DFT results

Compound, Space group, Theory, Result
Mn4FeC2, C2, DFT-r2SCAN, Mn-3d N(E_F) per eV per Mn atom 0.59; Fe-3d N(E_F) per eV per Fe atom 0.52; C-2p N(E_F) per eV per C atom 0.14
Y6Rh2In, Immm, DFT-r2SCAN, Y-4d N(E_F) per eV per Y atom 0.80; Rh-4d N(E_F) per eV per Rh atom 0.16; In-5s N(E_F) per eV per In atom 0.027; In-5p N(E_F) per eV per In atom 0.31
ordered Y3CTe1.5S0.5, C2/m, DFT-r2SCAN, Y-4d N(E_F) per eV per Y atom 0.57; C-2p N(E_F) per eV per C atom 0.083; Te-5s N(E_F) per eV per Te atom 0.005; Te-5p N(E_F) per eV per Te atom 0.079; S-3p N(E_F) per eV per S atom 0.033
YNi12B6, R-3m, DFT-r2SCAN, Y-4d N(E_F) per eV per Y atom 0.39; Ni-3d N(E_F) per eV per Ni atom 0.51; B-2p N(E_F) per eV per B atom 0.27
Si64F, P-43m, DFT-r2SCAN, Si-3p N(E_F) per eV per Si atom 0.099; F-2p N(E_F) per eV per F atom 0.021
NbWPd6, Pmm2, DFT-r2SCAN, Nb-4d N(E_F) per eV per Nb atom 0.82; W-5d N(E_F) per eV per W atom 1.43; Pd-4d N(E_F) per eV per Pd atom 0.27
tetragonal Zr2Cu, -, DFT-r2SCAN, Zr-4d N(E_F) per eV per Zr atom 0.55; Cu-3d N(E_F) per eV per Cu atom 0.085
Zn9Ga2Al, P4/mmm, DFT-r2SCAN, Zn-3d N(E_F) per eV per Zn atom 0.011; Ga-4s N(E_F) per eV per Ga atom 0.072; Ga-4p N(E_F) per eV per Ga atom 0.40; Al-3p N(E_F) per eV per Al atom 0.41
Mg3Rh2Ag2, Cmmm, DFT-r2SCAN, Rh-4d N(E_F) per eV per Rh atom 0.38; Ag-4d N(E_F) per eV per Ag atom 0.022
Ta2WCr, P4/mmm, DFT-r2SCAN, Ta-5d N(E_F) per eV per Ta atom 0.47; W-5d N(E_F) per eV per W atom 0.70; Cr-3d N(E_F) per eV per Cr atom 1.01
La2Zn4Ga3Ge, P-4m2, DFT-r2SCAN, La-5d N(E_F) per eV per La atom 0.49; La-4f N(E_F) per eV per La atom 0.11; Zn-3d N(E_F) per eV per Zn atom 0.012; Ga-4s N(E_F) per eV per Ga atom 0.036; Ga-4p N(E_F) per eV per Ga atom 0.34; Ge-4s N(E_F) per eV per Ge atom 0.085
YIr2Ga2, I4/mmm, DFT-r2SCAN, Y-4d N(E_F) per eV per Y atom 0.53; Ir-5d N(E_F) per eV per Ir atom 0.32; Ga-4s N(E_F) per eV per Ga atom 0.038; Ga-4p N(E_F) per eV per Ga atom 0.26
Cs2Pd2UTe4, C2/m, r2SCAN+rVV10, Pd-4d N(E_F) per eV per Pd atom 0.47; U-6d N(E_F) per eV per U atom 0.17; U-5f N(E_F) per eV per U atom 0.52; Te-5s N(E_F) per eV per Te atom 0.008; Te-5p N(E_F) per eV per Te atom 0.32
YHfRh2, P4/mmm, DFT-r2SCAN, Y-4d N(E_F) per eV per Y atom 0.57; Hf-5d N(E_F) per eV per Hf atom 0.58; Rh-4d N(E_F) per eV per Rh atom 0.52
CaMg3Ga4, P4/mmm, DFT-r2SCAN, Ca-3d N(E_F) per eV per Ca atom 0.28; Ga-4s N(E_F) per eV per Ga atom 0.092; Ga-4p N(E_F) per eV per Ga atom 0.39
Ca2Pt7CuP3, I-4m2, DFT-r2SCAN, Ca-3d N(E_F) per eV per Ca atom 0.13; Pt-5d N(E_F) per eV per Pt atom 0.26; Cu-3d N(E_F) per eV per Cu atom 0.29; P-3p N(E_F) per eV per P atom 0.30